Calculated properties

Within ωB97M-V with measured sublimation enthalpies, the reaction Rh(hfac)(CO)2(g) + 5/3 O3(g) → Rh(s) + 5/2 CF2O(g) + 2 CO2(g) + 5/2 CO(g) + HF(g) (hfac: hexafluoroacetylacetonate) (remark: this method missed its lab check) is found to have a reaction enthalpy at 298 K of -13.41 eV.

the NH2OH + SiH(SiH3)(OSiH3)2 reaction yielding SiH(ONH2)(OSiH3)2 + SiH4 in water (1 mol dm⁻³ in pure water, undissociated forms, no explicit solvent) was studied in ωB97M-V/C-PCM//B3LYP-D4 (remark: checked against only a few measurements), where its Gibbs energy of reaction at 25 °C equals -121.6 kJ/mol.

CoAl in Pm-3m (compression ∥ [100], all other σij = 0) was studied in r²SCAN, where its Young's modulus (at small strain) equals 281 GPa.

A Mo atom (in ClMo; bonded to Cl, and to 3 Ta of the surface) of reacted MoO2Cl2 (split into ClMo (on Ta), 2 × O (on Ta) and Cl (on Ta)) on bare θ-TaN(0001), ending in Ta (adsorbed at a surface density of 1.12 × 10¹⁴ per cm²) was studied in PBEsol ΔSCF on r²SCAN+rVV10 geometries (remark: its lab check passed, but had no case like this; the surface is metastable, as it has a lower form; its calibration, in a metal, may not carry over; other products may be lower; less sure for a transition metal in a compound), where its core-level Mo 3d5/2 binding energy (from the Fermi level, calibrated to one measured line) equals 227.02 eV.

The Pd_Ti defect in tetragonal SrTiO3 in I4/mcm (charge -1, spin 1/2, about C1 symmetry, nucleus: O with 1 Ti at 1.89 Å, 1 Pd at 2.00 Å and 4 Sr at 2.63 to 2.89 Å, 2.0 Å from the atom with the most spin) was studied in HSE (remark: some of the distortion may be the host's own), where its principal ¹⁷O hyperfine value (smallest in size) equals -13.8 MHz, its principal ¹⁷O hyperfine value (middle in size) equals -13.9 MHz, its principal ¹⁷O hyperfine value (largest in size) equals -22.0 MHz and its core-polarization part of the isotropic ¹⁷O hyperfine coupling equals 1.57 MHz.

The As_Ge–As_Ge pair in rutile GeO2 (charge +1, spin 1/2, about C2v symmetry, nucleus: O with 2 Ge at 1.87 to 1.88 Å and 1 As at 1.94 Å, 1.94 Å from the atom with the most spin, mean of 2 alike) was studied in HSE (remark: this charge is never the stable one), where its principal ¹⁷O hyperfine value (smallest in size) equals -104 MHz, its principal ¹⁷O hyperfine value (middle in size) equals -105 MHz, its principal ¹⁷O hyperfine value (largest in size) equals -139 MHz and its core-polarization part of the isotropic ¹⁷O hyperfine coupling equals 7.51 MHz.

Within HSE06 on r²SCAN geometries, an O atom (bonded to 2 In and 1 Ga; 2.53 Å from the defect) at interstitial H (charge -1; as H on metal; nearest metals Ga at 1.7 Å, Ga at 1.8 Å, Ga at 2.6 Å, Zn at 2.7 Å and In at 3.1 Å) in amorphous phase of In-Ga-Zn-O with 1:4:1 cation stoichiometry (remark: such values missed their lab check; a learned potential made the glass; usually not the lowest form at this charge) is found to have a quadrupole coupling C_Q of ¹⁷O of 4.89 MHz.

Within r²SCAN+rVV10, the reaction Hf-O + NH3 → Hf-NH2 + H-O of one molecule with one Hf-O bond in non-crystalline Hf2Si2O5N2 (at one 2.33 Å bond picked as typical, with the attacked Hf bonded to 5 O and 2 N, and the leaving O to 1 Si and 2 Hf at angles of 87° and 108° to the bond, with the molecule beside it, before it reacts) (remark: a learned potential made the glass; other bonds change too) is found to have a Bader charge of the attacked Hf of 2.58 e, a Bader charge of the leaving O of -1.49 e, a Bader charge of the molecule's N of -1.26 e and a Bader charge of the transferred H of 0.47 e.

Within HSE06 ΔSCF on r²SCAN geometries, the V_Y–V_O pair in cubic Y2O3 in Ia-3 (charge -3, on the Y site with 6 O at 2.28 Å, atom: O with 3 Y at 2.13 to 2.24 Å, 2.6 Å from the defect) (remark: such values missed their lab check) is found to have a core-level O 1s binding-energy shift (relative to the perfect crystal) of -1.59 eV.

The H_i–V_O pair in zircon-type ZrSiO4 (charge +1, Cs symmetry, local vibrational mode: the highest of 2, mainly a stretch of Si-H) was studied in r²SCAN (remark: the H fills the vacancy), where its share of the mode's kinetic energy (on the defect's H) equals 0.98 and its angle of the motion from the c axis (for the defect's H) equals 59 degrees.

Within LAK on r²SCAN geometries, an O atom (bonded to 1 In and 3 Ga; 3.52 Å from the defect) at interstitial H (charge -1; as a hydroxyl; nearest metals Ga at 2.4 Å, In at 2.7 Å, In at 2.8 Å, Ga at 3.0 Å and Ga at 3.1 Å) in amorphous In-Ga-O with In:Ga = 1:1 (remark: such values missed their lab check; a learned potential made the glass; it may ionize in a larger cell; metals trap two of the electrons, and in HSE06 such forms are almost never as stable as charge +1; the sign means little, as η is near 1) is found to have a quadrupole coupling C_Q of ¹⁷O of -3.47 MHz.

Within r²SCAN + harmonic transition-state theory, Ar migration by the interstitial mechanism in Ta2N in P-31m (in the slowest direction, along [001]) (remark: not checked against measurements; the lowest interstitial has a host atom off its site, which may take a high barrier to reach; in the undisturbed crystal it would dissolve less, bind to vacancies more strongly and perhaps move faster; the small cell strains the saddle, raising its energy; most of the impurity would be trapped at vacancies, so a measured diffusivity would be lower) is found to have a log10 of the diffusivity in m²/s (100 °C) of -25.3, a log10 of the diffusivity in m²/s (400 °C) of -17.1, a log10 of the diffusivity in m²/s (800 °C) of -13.3, an activation energy of diffusion (Arrhenius slope at 400 °C) of 1.35 eV and a log10 of the diffusion prefactor D0 in m²/s (400 °C) of -7.0.

Within PBEsol on HSE06 geometries, the Au_Si defect in 3C-SiC (3C polytype, charge +2, spin 1/2, about C3v symmetry, nucleus: C with 3 Si at 1.88 Å and 1 Au at 2.10 Å, with the most spin) is found to have an isotropic ¹³C hyperfine coupling a of 23.5 MHz, an axial ¹³C hyperfine coupling b (A∥ = a + 2b) of 27.6 MHz and a net spin on the atom (in its Voronoi cell) of 0.287 electrons.

Within G0W0@ωB97X-D3(BJ)//ωB97X-D3(BJ), gaseous RhMe3 (name: trimethylrhodium) (remark: not checked against measurements) is found to have a binding energy of occupied level 7 (counted from the highest, with levels of like energy grouped) of 21.5 eV.

The B_N defect in c-BN (charge 0, spin 1, about Cs symmetry, nucleus: B with 4 B at 1.59 to 1.74 Å, part of the defect and with the most spin) was studied in HSE (remark: the ground state is unsure; in a test radical the isotropic part was over 25% off the all-electron value), where its isotropic ¹¹B hyperfine coupling a equals -7.70 MHz and its axial ¹¹B hyperfine coupling b (A∥ = a + 2b) equals -17.5 MHz.

a threefold-coordinated Si with two O and one Si neighbours and an unpaired dangling bond, near the SiO2/Si(110) interface (1.4 Å into the amorphous SiO2 from interface 1, total charge 0, reaction: Si-H + HCl → Si-Cl + H2) was studied in HSE (remark: one path at one site in one model; the products have a lower arrangement; not checked against measurements), where its energy of the final state relative to the neutral passivated site alone and HCl in the gas equals 0.26 eV.

An O atom (bonded to 1 Ga and 2 Zn; 3.50 Å from the defect) at an O vacancy holding one H (charge -1; as H on metal; the missing O was bonded to 3 Ga; nearest metals Ga at 1.5 Å, Ga at 1.9 Å, Ga at 2.0 Å, Zn at 2.5 Å and Zn at 3.4 Å) in amorphous Ga-Zn-O with Ga:Zn = 1:2 was studied in HSE06 on r²SCAN geometries (remark: such values missed their lab check; a learned potential made the glass; it may ionize in a larger cell; metals trap two of the electrons, and in HSE06 such forms are almost never as stable as charge +1), where its quadrupole coupling C_Q of ¹⁷O equals 5.96 MHz.

Within a mean-field microkinetic model on r²SCAN+rVV10//rev-vdW-DF2 (worse than guessing on published processes), thermal ALD of Co on Co(0001) from CoCp(CO)2, then O2, then CH3OH (doses: 10 Pa for 2 s then 100 Pa for 10 s then 100 Pa for 10 s, with 5 s purges) (remark: this model missed its lab check; the model has no sink for the precursor's carbon, so any that stays limits growth; no sign that the precursor is stable; saturation is unsure, as dense layers rebuild the surface) is found to have a highest temperature of the ALD window (scanned from 50 to 400 °C) of 400 °C.

Within RPBE on rescaled r²SCAN geometries, I trapped at a vacancy in Pd in Fm-3m (vacancies in equilibrium, under 1 bar of I2, if no compound forms) (remark: not checked against measurements; run without spin, though r2SCAN would give the crystal moments) is found to have a log10 of the solubility in I atoms per host atom (100 °C) of -15.7, a log10 of the solubility in I atoms per host atom (400 °C) of -10.6 and a log10 of the solubility in I atoms per host atom (800 °C) of -8.1.

the MoOCl4* + H* → MoOCl3* + HCl* step on the (110) facet of tetragonal-phase MoSi2 with Mo/Si termination was studied in optB88-vdW//rev-vdW-DF2 (remark: the same calculation in rev-vdW-DF2 missed its lab check), where its activation barrier from the separately adsorbed reactants equals 1.35 eV.

Within r²SCAN ΔSCF on HSE06 geometries, an O atom (bonded to 2 Hf at 1.94 to 1.97 Å with an angle of 136°; 2.4 Å from the defect's centre; 7.0 Å into the amorphous HfO2 from the interface) at an O vacancy (charge 0; 5.3 Å into the amorphous HfO2 from the interface) in a stack of HfO2 on Si(001) (remark: atoms' shifts narrowly missed their lab check; one small model of the interface) is found to have a core-level O 1s binding-energy shift (relative to the mean line inside the amorphous HfO2 without the defect) of -0.83 eV.

Within r²SCAN, a Zn atom (bonded to 4 O at 1.95 to 2.03 Å) in amorphous In-Zn-O with In:Zn = 1:5 (quenched sample no. 5, free of defects) (remark: such values missed their lab check; a learned potential made the glass) is found to have a quadrupole coupling C_Q of ⁶⁷Zn of 18.7 MHz and a field-gradient asymmetry η of 0.76.

The Si_Hf–Ba_Hf pair in monoclinic HfO2 in P2_1/c (charge -2, atom: Ba with 9 O at 2.38 to 3.36 Å, part of the defect) was studied in r²SCAN, where its Bader charge of Ba (ground state) equals 1.57 e.

a vertically stacked bilayer of ZrSSe over SnSe2 (ZrSSe ordered Se-Zr-S from below) at the midway point between AbC AbC and AbC BcA stacking (registry given bottom first, anions in caps, strained to a shared lattice constant a) was studied in optB86b-vdW (remark: not checked against measurements), where its electrostatic potential step (vacuum above minus below) equals 47.4 mV.